DFT results

* Ge2PbC3, free-standing 2D crystal, +2.4% in-plane biaxial strain: DFT (PBEsol) DOS near EF (about ±0.2 eV) 0.157 states/eV per atom, total energy per atom referenced to zero strain 15.56 meV atom⁻¹, mean in-plane stress (σxx + σyy)/2 (negative in compression) 7.953 N/m
* Ge2ZrNbO6 (Pmm2): optB88-vdW DOS near EF (about ±0.2 eV) 0.238 states/eV per atom
* tetragonal Sn2Mg3As2O2 (No. 139): WC DOS near EF (about ±0.2 eV) 0.049 states/eV per atom, polycrystalline shear modulus in the Voigt-Reuss-Hill approximation 37.54 GPa, VRH-averaged elastic modulus E 94.84 GPa, second-order elastic constant C11 135.9 GPa, second-order elastic constant C12 66.77 GPa, second-order elastic constant C13 35.40 GPa
* cubic gadolinium rhodium boride (GdRh3B) (No. 221), uniaxial ε_[001] = -3.6%, ε⊥ = 0: DFT-LDA DOS near EF (about ±0.2 eV) 0.658 states/eV per atom, DOS spin polarization near EF 0.02 %, largest atomic spin magnetic moment 6.905 μB